DFT results

[PBE+D3(BJ)] Ge3Si3N8 in Cc, B substituting for Ge (site 1 of 3), 1 in 6 (remark: doubtful): net spin moment of the cell = 0.496 μB, largest spin moment on one atom = 0.099 μB
[DFT (r2SCAN)] Be2Zn3Se2Te3 in Cm, No. 8, Bi_Te (site 2 of 3), 1 out of 9 (remark: doubtful: the moment doesn't fit the electron count, so bands are partly filled on this k-mesh): net spin moment of the cell = 0.556 μB, largest spin moment on one atom = 0.076 μB
[DFT (PBEsol)] zincblende cadmium(II) telluride, Bi_Te, 1 out of 16 (remark: doubtful): net spin moment of the cell = 0.164 μB, largest spin moment on one atom = 0.026 μB
[DFT (PBEsol)] TaNbO5 in Pm, Zr substituting for Ta, 1 in 4 (remark: doubtful): net spin moment of the cell = 0.311 μB, largest spin moment on one atom = 0.028 μB
[DFT (r2SCAN)] ordered PbHf0.2Ti0.8O3 in Cm, No. 8, neutral V_Pb (site 4 of 5), periodic cell with 25 atoms (remark: doubtful: the moment doesn't fit the electron count, so bands are partly filled on this k-mesh): net spin moment of the cell = 0.566 μB, largest spin moment on one atom = 0.111 μB
[DFT (LDA)] SbSeBr in Pnma, neutral Sb vacancy, 24-atom cell (remark: doubtful): net spin moment of the cell = 0.333 μB, largest spin moment on one atom = 0.069 μB
[DFT (r2SCAN)] ordered Hf0.75Ti0.25S2 in P2/m, No. 10, neutral Ti_i, periodic cell with 24 atoms (remark: doubtful: the moment doesn't fit the electron count, so bands are partly filled on this k-mesh): net spin moment of the cell = 0.800 μB, largest spin moment on one atom = 0.357 μB
[DFT (r2SCAN)] Hf2TiVO8 in Pm, No. 6, F_O (site 3 of 8), 1 out of 16: net spin moment of the cell = 3 μB, largest spin moment on one atom = 1.195 μB
[DFT (PBE)] Y2TeO6 in R-3, No. 148, neutral V_Y, periodic cell with 36 atoms: net spin moment of the cell = 3 μB, largest spin moment on one atom = 0.611 μB
[r2SCAN+rVV10] PtPd2 in P-3m1, Ni substituting for Pd (next to 12 Pd), 1 in 16: net spin moment of the cell = 8.523 μB, largest spin moment on one atom = 1.316 μB
[DFT (PBEsol)] cobaltous carbonate in R-3c, No. 167, Cu_Co, 1 out of 8 (remark: doubtful: the moment doesn't fit the electron count, so bands are partly filled on this k-mesh): net spin moment of the cell = 3.794 μB, largest spin moment on one atom = 2.562 μB
[vdW-DF-cx] ordered In0.25Ga0.75S in P3m1, No. 156, Br_S (site 3 of 4), 1 out of 16 (remark: doubtful: the moment doesn't fit the electron count, so bands are partly filled on this k-mesh): net spin moment of the cell = 0.778 μB, largest spin moment on one atom = 0.113 μB
[DFT (r2SCAN)] InGa3Al2N6 in P3m1, No. 156, neutral V_Ga (site 2 of 3), periodic cell with 36 atoms: net spin moment of the cell = 2.981 μB, largest spin moment on one atom = 0.519 μB
[PBEsol+D3(BJ)] ordered Mg0.5Zn0.5GeO3 in R3, No. 146, neutral V_Mg, periodic cell with 40 atoms: net spin moment of the cell = 2 μB, largest spin moment on one atom = 0.202 μB
[DFT (PBEsol)] La3YO6 in P3m1, No. 156, As_O (site 4 of 6), 1 out of 18: net spin moment of the cell = 1 μB, largest spin moment on one atom = 0.357 μB
[DFT (LDA)] quartz-type germanium(IV) oxide, neutral V_Ge, periodic cell with 27 atoms: net spin moment of the cell = 4 μB, largest spin moment on one atom = 0.824 μB